DFT results

HfPtSe2Te2 (Pm) | rVV10 | lowest Γ-point phonon frequency excluding acoustic modes (imaginary reported as negative): 49.24 1/cm
cubic YCu$_{2}$Sn (Fm-3m) | HSE | bulk modulus B: 91 GPa
orthorhombic SrAuZn (Imma), keeping the SrRhZn lattice | r²SCAN | mean nearest-neighbor separation: 2.847 Å | mean bond length between the Au site and its 12 nearest neighbours: 2.992 Å
YSc2AlN4 (R-3m), -0.8% biaxial strain in the (10-10) plane | HSE | lattice parameter a: 3.186 Å | lattice constant c: 30.75 Å | calculated density: 4.859 g/cm³ | mean nearest-neighbor separation: 2.205 Å | distance from aluminum to the closest atom in its first coordination shell: 2.129 Å | longest Al–neighbour distance in the first coordination sphere: 2.174 Å
CdHgBe4S6 (P3m1) | r²SCANh | calculated E$_{gap}$: 1.5 eV
tetragonal Ti$_{2}$ZnGe (I4/mmm) | HSE12 (remark: without LO-TO splitting) | maximum zone-center phonon frequency (no LO-TO splitting): 308 1/cm
cubic ordered Hf$_{0.5}$Zr$_{0.5}$Mo$_{2}$ (F-43m) | WC | mean atomic volume: 18 Å³/atom
tetragonal Zn$_{2}$SnGeP$_{4}$ (I-4) | r²SCAN+D3(BJ)-ATM | heat of formation: -0.3 eV/atom